Calculations on TiTe3 (space group P21/m) with HSE06+D3(BJ) yield an average volume per atom of 25 Å³/atom. Calculations on tetragonal ordered BeS₀.₅Se₀.₅ (space group I-42d) (at 10 GPa) with DFT-LDA yield an average volume per atom of 14 Å³/atom. With hybrid DFT (HSE06), we obtain for orthorhombic Al₆AsSb₅ (space group Pmm2) a calculated VBM–CBM gap of 1.5 eV. With DFT (r2SCAN), we obtain for monoclinic PbNiZr₂ (space group P2₁/m) an average distance from the Pb site to its 2 nearest neighbors of 2.712 Å.